Crystal  Space group  Case  Theory  Result
hexagonal TaNbC₂ (tantalum niobium carbide)  #187  (112̄0)-oriented surface, 9.3 Å thick  PBE  vacuum work function 4.16 eV
trigonal In₃AlGa₂P₃As₃  #157  -  PBE+D3(BJ)  enthalpy of mixing ΔH_mix from the P3m1 end members InGaPAs and InAlPAs 1.125 meV atom⁻¹
NiCo2S4  I41/amd  Ge substituting for Co, 1 in 8  PET-OMat-S (machine-learned potential)  energy of substitution 0.55 eV
MgCdSSe  P3m1  (11-20) surface, 4.2 Å film  PBE  ⟨d_NN⟩ 2.449 Å; z_max − z_min of the slab's atomic positions 2.787 Å; shortest interatomic contact 2.381 Å